Sr4V2O9 (space group P-3c1), electrons as charge carriers / r2SCAN with spin–orbit coupling (remark: The electrons are so heavy that they may hop rather than move in bands, which the calculation assumes) / Seebeck coefficient S at room temperature and doping concentration 1e+18 cm⁻³: -775 uV/K / Seebeck coefficient S at room temperature and doping concentration 1e+19 cm⁻³: -576 uV/K / Seebeck coefficient S at room temperature and doping concentration 1e+20 cm⁻³: -378 uV/K / Seebeck coefficient S at room temperature and doping concentration 1e+21 cm⁻³: -177 uV/K
Cs2UO2Cl4 (space group C2/m), electrons as charge carriers / r2SCAN with spin–orbit coupling (remark: The electrons are so heavy that they may hop rather than move in bands, which the calculation assumes) / Seebeck coefficient S at room temperature and doping concentration 1e+18 cm⁻³: -768 uV/K / Seebeck coefficient S at room temperature and doping concentration 1e+19 cm⁻³: -570 uV/K / Seebeck coefficient S at room temperature and doping concentration 1e+20 cm⁻³: -370 uV/K / Seebeck coefficient S at room temperature and doping concentration 1e+21 cm⁻³: -163 uV/K